Calculated properties

| Crystal | System | Method | Remark | Result |
|---|---|---|---|---|
| hydroxylated monoclinic HfO<sub>2</sub>(-111) surface with terminal and bridging OH densities of 2.3 and 2.3 nm⁻², respectively | reaction O-H* + HfCp2Cl2 → O-Hf(C5H5)2Cl* + HCl (first ligand exchange), 1.31 nm² cell | RPBE//r²SCAN+rVV10 | r2SCAN+rVV10 missed its lab check on barriers; a higher saddle may lie on the way; a lower path may exist; no saddle was found; the reference surface relaxed to a lower form; the surface rearranged as it relaxed | E<sub>act</sub>, measured from the start of the reaction coordinate 0.78 eV |
| freestanding (11-20)-oriented α-Al<sub>2</sub>O<sub>3</sub> (corundum structure, R-3c) film 6 cation layers thick | indexed on a 4.8 × 4.8 × 13.0 Å cell, with 2 HCl taken up on each face per 36 Å² cell | r²SCAN+rVV10 | not checked against measurements | avg. bond length (cation layer no. 1 from the surface, top/bottom avg.) 1.918 Å; avg. bond length (cation layer no. 2 from the surface, top/bottom avg.) 1.897 Å; avg. bond length (cation layer no. 3 from the surface, top/bottom avg.) 1.899 Å |
| amorphous oxide with a metal composition of In:Ga:Zn = 4:2:3 | Zn atom (bonded to 4 O; 3.17 Å from the defect) at interstitial H (charge +1; as a hydroxyl; nearest metals Zn at 2.4 Å, In at 2.5 Å, Zn at 2.6 Å, In at 2.7 Å and Ga at 3.0 Å) | DFT (r2SCAN) | such values missed their lab check; a learned potential made the glass | QCC C_Q for Zn-67 -13.9 MHz; asymmetry parameter of the nuclear quadrupole interaction 0.47 |
| TiN(100) (clean surface) | tetrakis(dimethylamido)molybdenum adsorbed on a full inhibitor layer of bis(dimethylamino)dimethylsilane (bound by SiMe2(NMe2)2 → SiC4H12N* + C2H6N*; 1.1 per nm²), 1.78 nm² cell, gas at 10 Pa | transition-state theory on optB88-vdW//r²SCAN+rVV10 | not checked against measurements; its electronic state is in doubt; with estimated vibrations | log10 of the equilibrium fractional coverage by the intact molecule at 250 °C, ignoring reactions -6.7 |
| MoO(OH)Cl<sub>2</sub>(a) → MoO<sub>2</sub>Cl<sub>2</sub>(a) + H(a) on the Mo(321) facet | - | optB88-vdW//rev-vdW-DF2 | this method puts whole depositions too far uphill | ΔE<sub>rxn</sub> (species adsorbed separately) -0.87 eV |
| In in place of one Si atom 4.6 Å below the Si-terminated NiSi2(111) surface | - | r²SCAN+rVV10 on rescaled rev-vdW-DF2 geometries | the same calculation in rev-vdW-DF2 missed its lab check on pure metals | reaction energy of In-for-Si substitution by InH<sub>3</sub> gas, with 3/2 H<sub>2</sub>(g) and solid Si as by-products -1.15 eV |
| low-density a-InGaZnO<sub>4</sub> (ρ = 5.53 g/cm³) | O atom (bonded to 1 In, 1 Ga and 1 Zn at 1.85 to 2.10 Å), defect-free, quenched sample 3 | LAK on r²SCAN geometries | such values missed their lab check; a learned potential made the glass | ¹⁷O quadrupolar coupling constant C_Q 5.05 MHz |
| SiBCN glass (H atomic fraction 8%, model stoichiometry Si<sub>28</sub>B<sub>24</sub>N<sub>54</sub>C<sub>8</sub>H<sub>10</sub>) | reaction Si-N + H2 → Si-H + H-N of one molecule with one Si-N bond, at one 1.86 Å bond picked for a low transition state, with the attacked Si bonded to 3 N and 1 C, and the leaving N to 3 Si at angles of 107° and 119° to the bond, in the product | r²SCAN+rVV10 | the glass is a bond-switching model | Bader charge on the attacked Si atom 2.90 e; QTAIM charge of the leaving N atom -1.94 e; Bader effective charge of the attacking H atom from the molecule -0.67 e; Bader effective charge of the H atom that undergoes transfer 0.42 e |